DFT results

According to PBE, PtRuNi2Si4 in Pm, No. 6 has a DOS near E_F (about ±0.2 eV) of 0.297 states/eV per atom. According to PBEsol, TiTaC2 in R-3m, No. 166 (-1% uniaxial strain along [0001]) has a DOS near E_F (about ±0.2 eV) of 0.292 states/eV per atom, an average v_F of 6.739 10⁵ m/s, an E_strained − E_unstrained of 1.503 meV/atom and a σ (uniaxial, tension positive) of -4.678 GPa. At the LDA level, Hf5C2N3 in R-3m, No. 166 shows a DOS near E_F (about ±0.2 eV) of 0.230 states/eV per atom. According to vdW-DF-cx, TaTi3Si3Ge in Pm, No. 6 has a DOS near E_F (about ±0.2 eV) of 0.597 states/eV per atom. At the r²SCAN level, MgCu2-type lanthanum dialuminide (at 3 GPa) shows a DOS near E_F (about ±0.2 eV) of 0.544 states/eV per atom. According to r²SCAN, AuGaS2 in P3m1, No. 156 (on the lattice of AuInS2) has a DOS near E_F (about ±0.2 eV) of 0.230 states/eV per atom and an average v_F of 3.714 10⁵ m/s. At the PBEsol level, KNaVF6 in F-43m (-1% biaxial strain in the (001) plane) shows a DOS near E_F (about ±0.2 eV) of 0.815 states/eV per atom, a spin polarization near the Fermi level of 100 %, a maximum spin magnetic moment on a single atom of 0.944 μB, an E_strained − E_unstrained of 0.993 meV/atom and a half-trace of the in-plane stress tensor (compression negative) of -0.959 GPa. At the PBEsol level, Ta2TiSi6 in C222, No. 21 (-3% uniaxial strain along [010], other dimensions held) shows a DOS near E_F (about ±0.2 eV) of 0.224 states/eV per atom, an E_strained − E_unstrained of 16.84 meV/atom and a σ (uniaxial, tension positive) of -13.11 GPa. According to r²SCAN, CsLuCuO3 in Imm2 has a DOS near E_F (about ±0.2 eV) of 0.205 states/eV per atom. According to WC, PbSnNb2O6 in P4/mmm has a DOS near E_F (about ±0.2 eV) of 0.411 states/eV per atom. At the LDA (VWN) level, TaNb2N3 in Immm (at 6 GPa) shows a DOS near E_F (about ±0.2 eV) of 0.450 states/eV per atom. According to LDA, Ta3Nb3Ge2 in R32, No. 155 has a DOS near E_F (about ±0.2 eV) of 1.231 states/eV per atom. At the LDA (VWN) level, NbMo3C2N2 in Pm, No. 6 (-1.6% biaxial strain in the (010) plane) shows a DOS near E_F (about ±0.2 eV) of 0.279 states/eV per atom. At the PBE+D3(BJ) level, WReSe4 in P-6m2, No. 187 (at 3 GPa) shows a DOS near E_F (about ±0.2 eV) of 0.509 states/eV per atom. According to PBE, AuZn in P63/mmc has a DOS near E_F (about ±0.2 eV) of 0.252 states/eV per atom. According to LDA (VWN), AuBiSSe in R3m, No. 160 has a DOS near E_F (about ±0.2 eV) of 0.261 states/eV per atom and an average v_F of 4.214 10⁵ m/s.